Compound	Symmetry	Method	net magnetic moment μ [μ_B/atom]
CuMgAs	#62	GGA-PBEsol	0.0